Calculations on silver on the titanium sublattice at the γ$_{us}$ configuration for (10$\bar{1}$0) slip by 1/3[$\bar{1}$2$\bar{1}$0] in titanium (Ti) (P6$_3$/mmc) with RPBE on r2SCAN geometries (remark: not checked against measurements) yield a segregation energy (on the site nearest the fault plane, negative if bound) of -0.016 eV and a segregation energy (on the lowest site near the fault, negative if bound) of -0.211 eV.
Calculations on Se substituting for Nb at the (112) coherent twin boundary in niobium (Nb) (Im$\bar{3}$m) (with an in-plane translation away from the ideal structure) with PBEsol on r2SCAN geometries (remark: not checked against measurements; the reference site may not be converged) yield a segregation energy (on the site nearest the fault plane, negative if bound) of -0.164 eV and a segregation energy (on the lowest site near the fault, negative if bound) of -0.201 eV.
With r2SCAN (VASP), we obtain for Zr substituting for Ag at the (111) coherent twin boundary in silver (Ag) (Fm$\bar{3}$m) (remark: not checked against measurements) a segregation energy (on the site nearest the fault plane, negative if bound) of 0.030 eV and a segregation energy (on the lowest site near the fault, negative if bound) of -0.003 eV.
With RPBE on rescaled r2SCAN geometries (VASP), we obtain for Be_Au at the ISF on the (111) plane in gold (Au) (Fm$\bar{3}$m) (remark: not checked against measurements; a lower structure may be missing) a segregation energy (on the site nearest the fault plane, negative if bound) of 0.001 eV and a segregation energy (on the lowest site near the fault, negative if bound) of -0.006 eV.
Calculations on Fe_Ga at the (110) APB in gallium arsenide (GaAs) (F$\bar{4}$3m) (translated along the interface relative to the ideal geometry, total charge 0) with PBEsol on r2SCAN geometries (remark: not checked against measurements; the guest's magnetic state differs between sites) yield a segregation energy (on the site nearest the fault plane, negative if bound) of -0.070 eV.
Calculations on V on Si's site at the extrinsic stacking fault on (111) in Si (Fd-3m) (charge +1) with r2SCAN (remark: not checked against measurements; an electronic state is unsure; the charge may not stay on the guest; the cell has no gap, so the charge may not stay on the guest) yield a segregation energy (on the site nearest the fault plane, negative if bound) of 0.031 eV and a segregation energy (on the lowest site near the fault, negative if bound) of 0.006 eV.
With PBEsol on rescaled r2SCAN geometries (VASP), we obtain for O on Si's site at the intrinsic stacking fault on (111) in SiC (F-43m) (charge 0) (remark: not checked against measurements) a segregation energy (on the site nearest the fault plane, negative if bound) of -0.029 eV.
Calculations on Pd substituting for Zr at the cation-centred (111) coherent twin boundary in zirconium nitride (ZrN) (Fm$\bar{3}$m) with r2SCAN (remark: not checked against measurements; the reference site may not be converged; a lower structure may be missing) yield a segregation energy (on the site nearest the fault plane, negative if bound) of 0.286 eV, a segregation energy (on the lowest site near the fault, negative if bound) of 0.211 eV and a change in the fault energy per 1% of sites (estimated for a dilute random solution) of 14.4 mJ/m².
With r2SCAN (VASP), we obtain for O in an interstitial site at the coherent twin boundary with (111) twin plane in germanium (Ge) (Fd$\bar{3}$m) (charge state 0) (remark: not checked against measurements) a segregation energy (on the lowest site in the fault, negative if bound) of -0.094 eV.